Computed values

Task: estimate the r²SCAN+rVV10 result for Ba₂LuBiO₆ (Fm3̄m, cubic).
Answer: signed distance to the hull of all other phases (positive above) -116 meV atom⁻¹

Task: estimate the r²SCAN+rVV10 result for CsMn2Zn2Sb3 (P63/mmc).
Answer: signed distance to the hull of all other phases (positive above) 50 meV atom⁻¹